Li2SrGeS4 [I-42m], F_S / r²SCAN with HSE06 band edges / transition level ε(1+/1-) measured from the VBM: 2.04 eV / transition level ε(1+/1-) measured down from the CBM: 1.21 eV